Task: estimate the r²SCAN+rVV10 result for a free-standing (111) film of 5 cation layers cut from polar orthorhombic (Pca21) ZrO2 (polar axis c, at -1.5% biaxial strain, with 1 × (OH⁻ added on the positive face and H⁺ added on the negative face) per 44 Å² cell) (remark: not checked against measurements; sensitive to the arrangement of H).
Answer: ΔE_vac (P+ surface minus P− surface) 0.22 eV and ionization potential change ΔI compared with the bare slab (bulk valence band top to vacuum level, both faces averaged) -0.63 eV

Task: estimate the HSE06 on r²SCAN+rVV10 geometries result for a Pca2_1 HfO2 (001) slab in vacuum (6 cation layers) (polar axis c, in-plane lattice relaxed, with areas as cut, with 1 × (OH⁻ added on the positive face and H⁺ added on the negative face) per 26 Å² cell) (remark: not checked against measurements; sensitive to the arrangement of H).
Answer: ΔE_vac (P+ surface minus P− surface) 0.19 eV

Q: What does LDA on r²SCAN+rVV10 geometries give for a free-standing (011) film of 5 cation layers cut from polar orthorhombic (Pca21) Hf0.5Zr0.5O2 (polar axis c, Hf and Zr in alternate planes, bare) (remark: not checked against measurements; it may have no barrier to the lower form; only metastable)?
A: The ΔE_vac (P+ surface minus P− surface) is -1.30 eV.